First-principles data

Formula  Symmetry  Case  Functional  Remark  Result
TiMnSe8  P422  -  r2SCAN+rVV10  -  DOS near E_F (about ±0.2 eV) 0.180 states/eV per atom
PtPd5  P-62m  on the lattice of PtAg5  DFT (r2SCAN)  -  DOS near E_F (about ±0.2 eV) 2.640 states/eV per atom
ScHf2N3 (scandium hafnium nitride)  P-3m1  -  r2SCAN+SOC  -  DOS near E_F (about ±0.2 eV) 0.247 states/eV per atom
Fe2CoB2 (iron cobalt boride)  Immm  at p = 15 GPa  DFT-LDA  -  DOS near E_F (about ±0.2 eV) 0.852 states/eV per atom; degree of spin polarisation around E_F -27.23 %; largest on-site spin moment 1.348 μ_B
WZn7  I4/mmm  -  DFT (r2SCAN)  -  DOS near E_F (about ±0.2 eV) 0.230 states/eV per atom
SrPdCu4 intermetallic  P-6m2  -  DFT (r2SCAN)  doubtful: the k-mesh, or the interpolation on it, may be too coarse  DOS near E_F (about ±0.2 eV) 0.282 states/eV per atom
SnGe7C2  I-4m2  -0.75% uniaxial strain along [100]  DFT (PBEsol)  doubtful  DOS near E_F (about ±0.2 eV) 0.148 states/eV per atom
Pu4As3P  Pm-3m  -  hybrid DFT (HSE06)  doubtful: the cells may be in different spin or electronic states, so their differences needn't come from the stated change  DOS near E_F (about ±0.2 eV) 0.876 states/eV per atom; degree of spin polarisation around E_F 95.18 %; largest on-site spin moment 4.834 μ_B
Mn4PdPt intermetallic  Amm2  using the Mn4PdNi cell parameters  TASK  -  DOS near E_F (about ±0.2 eV) 0.782 states/eV per atom; degree of spin polarisation around E_F 18.08 %; largest on-site spin moment 3.519 μ_B
AuPd4  I4/mmm  -  HSE12s  -  DOS near E_F (about ±0.2 eV) 0.902 states/eV per atom
vanadium digermanide  P6_222  under biaxial strain of +2.4% in the (11-20) plane  DFT (r2SCAN)  -  DOS near E_F (about ±0.2 eV) 0.622 states/eV per atom; strain energy 17.16 meV/atom; avg. in-plane stress (+ = tension) 7.706 GPa
Ga4NAs3  Cm  at p = 5 GPa  DFT (r2SCAN)  -  DOS near E_F (about ±0.2 eV) 0.025 states/eV per atom
PbGeTe6  P4/mmm  -  r2SCAN+rVV10  -  DOS near E_F (about ±0.2 eV) 0.377 states/eV per atom
indium monosulfide  F-43m  at p = 1.5 GPa  MS-PBEl  -  DOS near E_F (about ±0.2 eV) 0.575 states/eV per atom; average Fermi velocity 4.664 10⁵ m/s; ΔH relative to I4/mmm 338.5 meV/atom
VSi (vanadium silicide)  P2_13  -  DFT (r2SCAN)  -  DOS near E_F (about ±0.2 eV) 0.447 states/eV per atom; modulus of rigidity (Hill average) 85.45 GPa; Young's modulus E in the Hill approximation 222.9 GPa; C11 317.0 GPa; C12 126.5 GPa; C44 79.45 GPa
Mg5Au3 intermetallic  Cmmm  -  optPBE-vdW  -  DOS near E_F (about ±0.2 eV) 0.294 states/eV per atom